DFT results

- In5P4Sb (R3m, no. 160), (0001)-plane biaxial strain: -3%, cell clamped out of plane: PET-OMat-S (machine-learned potential) total energy per atom referenced to zero strain 20.80 meV per atom, direction-averaged in-plane stress σip (positive for tension) -4.195 GPa
- Ti2MnFe (P4/mmm), +2.25% biaxial strain in the (001) plane, other dimensions held: LDA DOS near EF (about ±0.2 eV) 0.693 states/eV per atom, average Fermi velocity 3.536 10⁵ m/s, electron spin polarization in an energy window around EF -38.53 %, largest atomic spin magnetic moment 0.674 μ_B